DFT results

## SiTe [Cmc2₁, no. 36]
r2SCAN+rVV10 results
ρ: 4.51 g/cm^3
atomization energy per atom: 3.68 eV per atom

## Li₂O₄PdSi [P4/nmm, no. 129]
DFT-r2SCAN results
ρ: 3.82 g/cm^3
atomization energy per atom: 4.98 eV per atom

## NbTe₅Y₄ [I4/m, no. 87]
DFT-r2SCAN results
ρ: 6.32 g/cm^3
E_hull (compound itself excluded from the hull): 314 meV atom⁻¹
atomization energy per atom: 4.61 eV per atom
electronic DOS g(EF): 0.60 per eV per atom

## K3NaNi2Se4 [Pmm2]
r2SCAN+rVV10 results
ρ: 3.96 g/cm^3
E_hull (compound itself excluded from the hull): 39 meV atom⁻¹
atomization energy per atom: 3.38 eV per atom

## BaCl₅CsLi₂ [P4/mmm, no. 123]
r2SCAN+rVV10 results
ρ: 3.24 g/cm^3
E_hull (compound itself excluded from the hull): 4 meV atom⁻¹
atomization energy per atom: 3.89 eV per atom

## Al₃Pd₄Zn [Im-3m, no. 229]
DFT-r2SCAN results
ρ: 8.40 g/cm^3
E_hull (compound itself excluded from the hull): 26 meV atom⁻¹
atomization energy per atom: 4.40 eV per atom
electronic DOS g(EF): 0.32 per eV per atom

## Fe₃GaPt₂ [Cmmm, no. 65]
r2SCAN+rVV10 results
ρ: 12.98 g/cm^3
E_hull (compound itself excluded from the hull): 41 meV atom⁻¹
atomization energy per atom: 5.33 eV per atom
electronic DOS g(EF): 0.60 per eV per atom

## O₈S₃ [P1, no. 1]
r2SCAN+rVV10 results
ρ: 2.30 g/cm^3
E_hull (compound itself excluded from the hull): 19 meV atom⁻¹
atomization energy per atom: 4.03 eV per atom

## TiCu4In [F-43m]
DFT-PBE results
ρ: 8.08 g/cm^3
E_hull (compound itself excluded from the hull): 28 meV atom⁻¹
atomization energy per atom: 3.67 eV per atom
electronic DOS g(EF): 1.00 per eV per atom

## AlHgInTe₄ [I-4, no. 82]
DFT-r2SCAN results
ρ: 5.80 g/cm^3
E_hull (compound itself excluded from the hull): 1 meV atom⁻¹
atomization energy per atom: 2.66 eV per atom

## α-HgNa
DFT-r2SCAN results
ρ: 7.41 g/cm^3
E_hull (compound itself excluded from the hull): -20 meV atom⁻¹
atomization energy per atom: 1.04 eV per atom
electronic DOS g(EF): 0.36 per eV per atom

## C15 CaPd2 [Fd-3m]
DFT-r2SCAN results
ρ: 7.45 g/cm^3
E_hull (compound itself excluded from the hull): -79 meV atom⁻¹
atomization energy per atom: 4.14 eV per atom
electronic DOS g(EF): 0.55 per eV per atom